DFT results

orthorhombic ordered RbAgCd0.5Hg0.5Se2 (space group C222, no. 21)
functional: HSE06
average bond length from Cd to its 8 closest atoms: 2.925 Å